With r²SCAN+rVV10, we obtain for orthorhombic NbRhS₄ (Pmn2₁) a volume of 19.2 Å³/atom.

With r2SCAN meta-GGA, we obtain for a random solid solution of Cr₀.₂₅Fe₀.₇₅ (Im3̄m) (remark: One of its two starts of the spins gave no result, and may have been far lower, so its energies are only upper limits) a volume of 11.9 Å³/atom.

With r²SCAN+U, we obtain for a random solid solution of Ca₀.₉₁₇Ni₀.₀₈₃Nb₂O₆ (Pbcn) a volume of 12.5 Å³/atom.

With r2SCAN meta-GGA, we obtain for a random solid solution of Mg₀.₅V₀.₅B₂ (P6/mmm) a volume of 8.5 Å³/atom.